r²SCAN+rVV10 run on orthorhombic (Pca2_1) HfO2(111) ferroelectric capacitor with Ru(0001) electrodes at zero bias, 6 cation planes thick, hcp Ru strained to fit the film, abrupt single-domain model, polarization counted from cubic fluorite, with 1/2 O added and 1/2 H added for each outermost cation at its top interface, polarized toward the top interface, at the interface that the polarization points toward (remark: not checked against measurements) finished: number of contacts per unit area between film Hf and electrode Ru atoms = 29.0 per nm², minimum distance between Hf in the film and Ru in the electrode = 2.97 Å, mean interfacial bond length between film Hf and electrode Ru = 3.52 Å